Calculations on the (111) surface of Rh2CuGe (Fm-3m) (ending in half a plane of Ge over Rh) with DFT-r2SCAN yield a direction-averaged surface stress (tensile positive) of 1.0 N/m. With r2SCAN+rVV10, we obtain for the (101) surface of Y6RhTe2 (Pnma) (ending in Y over half a plane of Y, Rh, Y, Te and Y) a direction-averaged surface stress (tensile positive) of 0.5 N/m. Calculations on the (110) surface of MgNb2O6 (P42/mnm) (ending in 2 O over O) with DFT-r2SCAN yield a direction-averaged surface stress (tensile positive) of 0.5 N/m. With DFT-r2SCAN, we obtain for the (110) surface of D03 Ta3W (Fm-3m) (ending in Ta3W over Ta3W) a direction-averaged surface stress (tensile positive) of 3.4 N/m.